Calculated properties

TaNbP2 (space group P3m1) by revPBE -> atomic volume 20 A^3/atom
InS3Zr2 (space group P-3m1), (10-10) plane strained biaxially by -0.8% by DFT-PBE -> atomic volume 22 A^3/atom
GeIr2Si (space group P2_1), (001) plane strained biaxially by +0.75% by DFT-PBE -> atomic volume 14 A^3/atom
Eu6Ir6P17 (space group I-43m) by PBE+U -> atomic volume 20 A^3/atom
sodium iridate (space group C2/m), (001) plane strained biaxially by -3% by SevenNet-0 (machine-learned potential) -> atomic volume 11 A^3/atom
C4HfTa3 (space group Pm-3m), at p = 2.5 GPa by RPBE -> atomic volume 12 A^3/atom
CdPbSTe (space group R3m) by PET-OMat-S (machine-learned potential) -> atomic volume 28 A^3/atom
AlAsIn3Sb3 (space group Pm) by PET-OMat-S (machine-learned potential) -> atomic volume 33 A^3/atom